{"compound": "Ca2NH", "space_group": "Fd-3m", "system": "neutral N vacancy, 32-atom cell", "method": "DFT (PBEsol)", "remark": "doubtful: the moment doesn't fit the electron count, so bands are partly filled on this k-mesh", "net spin magnetization integrated over the cell [Bohr magnetons]": 0.890, "maximum local spin moment [Bohr magnetons]": 0.018}
{"compound": "Na2ZrGe2O7", "space_group": "P-1", "system": "F substituting for O (site 4 of 7), 1 in 14", "method": "DFT (PBEsol)", "net spin magnetization integrated over the cell [Bohr magnetons]": 1}
{"compound": "magnesium thallium zinc fluoride MgTl₂ZnF₆", "space_group": "#225", "system": "Zn-site Au (Au_Zn), 1/4 substitution", "method": "DFT-LDA", "net spin magnetization integrated over the cell [Bohr magnetons]": 0.997, "maximum local spin moment [Bohr magnetons]": 0.652}
{"compound": "scheelite-type strontium molybdate(VI)", "space_group": "#88", "system": "Mo-site Rh (Rh_Mo), with 25% rhodium", "method": "DFT (PBEsol)", "net spin magnetization integrated over the cell [Bohr magnetons]": 1, "maximum local spin moment [Bohr magnetons]": 0.359}
{"compound": "Br₂F₄Rb₂Se", "space_group": "#139", "system": "Rb-site Ba (Ba_Rb), 1/8 substitution", "method": "r2SCAN meta-GGA", "remark": "doubtful", "net spin magnetization integrated over the cell [Bohr magnetons]": 0.333, "maximum local spin moment [Bohr magnetons]": 0.026}
{"compound": "tetragonal zircon bismuth vanadium tetraoxide", "system": "vanadium-site Cr (Cr_V), 1/6 substitution", "method": "DFT (PBEsol)", "net spin magnetization integrated over the cell [Bohr magnetons]": 1, "maximum local spin moment [Bohr magnetons]": 0.690}
{"compound": "Hf₄S₄Se₆Zr", "system": "Se-site Sb (Sb_Se) (site 4 of 6) in a sheet, with 8.33% antimony", "method": "vdW-DF-cx", "remark": "doubtful", "net spin magnetization integrated over the cell [Bohr magnetons]": 0.327, "maximum local spin moment [Bohr magnetons]": 0.053}
{"compound": "cubic double perovskite strontium aluminum niobate", "system": "Sr-site Ta (Ta_Sr), 1/8 substitution", "method": "DFT (PBEsol)", "net spin magnetization integrated over the cell [Bohr magnetons]": 1, "maximum local spin moment [Bohr magnetons]": 0.329}
{"compound": "indium gallium aluminum phosphide InGaAlP₃", "space_group": "#9", "system": "neutral Al vacancy (V_Al), 36-atom host supercell", "method": "r²SCAN+D4", "net spin magnetization integrated over the cell [Bohr magnetons]": 1, "maximum local spin moment [Bohr magnetons]": 0.387}
{"compound": "BrCoTe", "space_group": "#59", "system": "neutral Br vacancy (V_Br), 24-atom host supercell", "method": "r²SCAN+rVV10", "remark": "doubtful", "net spin magnetization integrated over the cell [Bohr magnetons]": 1.648}
{"compound": "hexagonal GaInO₃", "system": "Ga-site Mo (Mo_Ga), 1/6 substitution", "method": "DFT (PBEsol)", "remark": "doubtful: the moment doesn't fit the electron count, so bands are partly filled on this k-mesh", "net spin magnetization integrated over the cell [Bohr magnetons]": 2.438, "maximum local spin moment [Bohr magnetons]": 1.247}
{"compound": "Ni₃V₂O₈ (nickel orthovanadate)", "space_group": "#64", "system": "vanadium-site Ru (Ru_V), 1/4 substitution", "method": "r2SCAN meta-GGA", "net spin magnetization integrated over the cell [Bohr magnetons]": 11, "maximum local spin moment [Bohr magnetons]": 1.623}
{"compound": "dolomite-type B₂CaO₆Sn", "system": "neutral B vacancy (V_B), 40-atom host supercell", "method": "DFT (PBEsol)", "net spin magnetization integrated over the cell [Bohr magnetons]": 3, "maximum local spin moment [Bohr magnetons]": 0.841}
{"compound": "lithium lanthanum iron oxide LiLa₂FeO₆", "space_group": "#148", "system": "La-site Ca (Ca_La), 1/8 substitution", "method": "optB88-vdW+U", "remark": "not the ground state", "net spin magnetization integrated over the cell [Bohr magnetons]": 12.92, "maximum local spin moment [Bohr magnetons]": 2.780}
{"compound": "cesium sodium manganese hydride Cs₂NaMnH₆", "space_group": "#164", "system": "neutral H vacancy (V_H), 30-atom host supercell", "method": "DFT (PBEsol)", "net spin magnetization integrated over the cell [Bohr magnetons]": 7, "maximum local spin moment [Bohr magnetons]": 2.267}
{"compound": "RuAsSe", "space_group": "P21", "system": "C substituting for As (site 1 of 2), 1 in 12", "method": "r2SCAN meta-GGA", "net spin magnetization integrated over the cell [Bohr magnetons]": 1, "maximum local spin moment [Bohr magnetons]": 0.268}
{"compound": "Cl₂F₂PdRb₂", "space_group": "#25", "system": "neutral Cl vacancy (V_Cl), 28-atom host supercell", "method": "r2SCAN meta-GGA", "net spin magnetization integrated over the cell [Bohr magnetons]": 1, "maximum local spin moment [Bohr magnetons]": 0.657}
{"compound": "RbKAuSb", "space_group": "Amm2", "system": "Pb substituting for Au, 1 in 8", "method": "r²SCAN+rVV10", "net spin magnetization integrated over the cell [Bohr magnetons]": 1, "maximum local spin moment [Bohr magnetons]": 0.247}
{"compound": "BaIrPdO6", "space_group": "P312", "system": "neutral H interstitial, 27-atom cell", "method": "r2SCAN meta-GGA", "net spin magnetization integrated over the cell [Bohr magnetons]": 7.997, "maximum local spin moment [Bohr magnetons]": 1.202}
{"compound": "As₄Ca₃P₂Sr₃", "space_group": "#189", "system": "neutral Sr vacancy (V_Sr), 36-atom host supercell", "method": "r2SCAN meta-GGA", "remark": "doubtful: the moment doesn't fit the electron count, so bands are partly filled on this k-mesh", "net spin magnetization integrated over the cell [Bohr magnetons]": 0.517, "maximum local spin moment [Bohr magnetons]": 0.108}
{"compound": "α-trimagnesium dinitride", "system": "Mg-site Na (Na_Mg), 1/24 substitution", "method": "r2SCAN meta-GGA", "net spin magnetization integrated over the cell [Bohr magnetons]": 1, "maximum local spin moment [Bohr magnetons]": 0.365}
{"compound": "ZnMn3O7", "space_group": "R-3", "system": "neutral Mn-on-Zn antisite, 44-atom cell", "method": "r2SCAN meta-GGA", "remark": "not the ground state", "net spin magnetization integrated over the cell [Bohr magnetons]": 41, "maximum local spin moment [Bohr magnetons]": 4.033}
{"compound": "1T-vanadium(IV) selenide", "system": "vanadium-site Ag (Ag_V), 1/9 substitution", "method": "HSE06+D3(BJ)", "net spin magnetization integrated over the cell [Bohr magnetons]": 8.356, "maximum local spin moment [Bohr magnetons]": 1.989}
{"compound": "Na₃NbS₂Se₂", "space_group": "#42", "system": "Se-site Sb (Sb_Se), 1/8 substitution", "method": "DFT (PBEsol)", "net spin magnetization integrated over the cell [Bohr magnetons]": 1, "maximum local spin moment [Bohr magnetons]": 0.305}